Calculated properties

Cr1 N2 W1 in Pmm2, No. 25, +1.5% shear strain between [010] and [001]
functional: PET-OMAD-S (machine-learned potential)
energy relative to the unstrained cell: 1.027 meV/atom
shear stress: 2.224 GPa

ordered In0.5Ga0.5S0.25Se0.75 in R3m, No. 160, +0.8% biaxial strain in the (0001) plane
functional: PET-OMAD-S+D3(BJ) (machine-learned potential)
energy relative to the unstrained cell: 1.022 meV/atom
mean in-plane stress, positive in tension: 0.794 GPa

Bi1 Cu1 In1 Zr1 in P4/nmm, No. 129, +2% biaxial strain in the (001) plane
functional: MACE-MPA-0 (machine-learned potential)
energy relative to the unstrained cell: 6.177 meV/atom
mean in-plane stress, positive in tension: 2.090 GPa

C6 Ge1 Si5 in P31m, No. 157, -0.5% biaxial strain in the (10-10) plane
functional: PET-OMat-S (machine-learned potential)
energy relative to the unstrained cell: 0.853 meV/atom
mean in-plane stress, positive in tension: -2.593 GPa